First-principles data

| compound | space group | system | functional | remark | surface energy per unit area [J/m²] |
|---|---|---|---|---|---|
| tetragonal Zr4NiZn3 | P4/mmm | (110) face, film thickness 11.5 Å | LDA | doubtful: it includes the strain energy of another functional's geometry | 1.9 |
| hexagonal Hf6ZrTi2 | P6/mmm | (10-10) face, film thickness 16.8 Å | r²SCAN | - | 2.2 |
| monoclinic Ni2PtF8 | C2/m | (001) face, film thickness 4.2 Å | GAM | not the ground state; doubtful: it includes the strain energy of another functional's geometry | 0.1 |
| cubic PdAuIn2 | Fm-3m | (110) face, film thickness 4.7 Å | PBEsol | - | 0.7 |